Simulation summary

Crystal & Symmetry & System & experimental value & Method & Remark & Result \\
\hline
TiWN$_{2}$ & P3m1, trigonal & - & - & HSE06 hybrid DFT & doubtful: it includes the strain energy of another functional's geometry & ΔE$_{f}$ -0.67 eV/atom \\
YCo$_{2}$Ga$_{2}$ & P4/nmm, tetragonal & (100) surface plane, 6.0 Å thin film & - & HSE06 hybrid DFT & doubtful: it includes the strain energy of another functional's geometry & γ$_{surf}$ 1.74 J/m2 \\
monoclinic HfTaS3Se & Pm, monoclinic & two-dimensional structure, 2L & - & rVV10 & - & cleavage energy E$_{cl}$ 0.45 J/m2 \\
Ni$_{2}$Cu$_{13}$ & P$\bar{1}$, triclinic & - & - & r2SCAN meta-GGA & - & electronic density of states near the Fermi level (within about 0.4 eV) 0.400 states/eV per atom \\
RbK3Au2P2 & Pm & neutral Au-on-Rb antisite, 32-atom cell, from the pure elements & - & GGA-PBEsol & - & formation energy 0.53 eV \\
CaPdAgSi$_{2}$ & I$\bar{4}$m2, tetragonal & (100) surface plane, 6.3 Å thin film & - & r2SCAN meta-GGA & - & workfunction 4.15 eV \\
ScTiP & P4/nmm & - & - & v2-sregTM & - & calculated electronic band gap 0.00 eV \\
V$_{2}$MoRu$_{3}$ & P4/mmm, tetragonal & neutral vacant Ru site (Va$_{Ru}$) (14-fold site), 24-atom supercell & - & GGA-PBEsol & - & electronic density of states near the Fermi level (within about 0.4 eV) 0.963 states/eV per atom \\
Mg$_{2}$HfGa$_{5}$ & I4/mmm, tetragonal & - & - & r2SCAN meta-GGA & - & cell volume per atom 17.3 Å³ per atom \\
ordered Hg$_{0.125}$Zn$_{0.875}$S$_{0.5}$Te$_{0.5}$ & P3m1, trigonal & Bi-for-Te substitution (Bi$_{Te}$) (site 4 of 4), 1/12 substitution & - & r2SCAN meta-GGA & - & cell length a 4.090 Å; cell length c 27.29 Å; average nearest-neighbor distance at the 4-coordinate dopant site 2.615 Å; relative change in mean atomic volume 0.074 % \\
ordered Sn$_{0.5}$Si$_{3.5}$C & Cm, monoclinic & neutral vacant C site (Vac$_{C}$) (next to 2 Si), 30-atom supercell & - & HSE06 hybrid DFT & - & electronic density of states near the Fermi level (within about 0.4 eV) 0.170 states/eV per atom \\
MnGaGe & I4/mmm, tetragonal & - & MnGaGe (Cu2Sb type, P4/nmm): ordered moment = 1.66 μB (for Mn, M(I) site) & r2SCAN meta-GGA & - & electronic density of states near the Fermi level (within about 0.2 eV) 0.522 states/eV per atom; degree of spin polarisation around E$_{F}$ -20.30 %; largest on-site spin moment 3.269 μB \\
TiNb$_{2}$B$_{2}$ & P4/mbm, tetragonal & - & - & r2SCAN meta-GGA & - & ΔE$_{f}$ -0.72 eV/atom \\
ordered In$_{0.25}$Al$_{0.75}$As$_{0.75}$Sb$_{0.25}$ & Cm, monoclinic & - & - & GGA-PBEsol & without LO-TO splitting & ω$_{max}$(Γ) 354 cm-1 \\
Zr$_{2}$CoNiGe$_{2}$ & P$\bar{4}$m2, tetragonal & - & - & BLYP & - & electronic density of states near the Fermi level (within about 0.4 eV) 0.714 states/eV per atom; degree of spin polarisation around E$_{F}$ -2.67 %; largest on-site spin moment 0.386 μB \\
AuCu$_{5}$ & Cmmm, orthorhombic & (100) surface plane, 7.3 Å thin film & - & r2SCAN meta-GGA & - & avg. NN distance r$_{NN}$ 2.510 Å; film thickness measured between the outermost atomic centers 5.720 Å; shortest interatomic distance 2.463 Å \\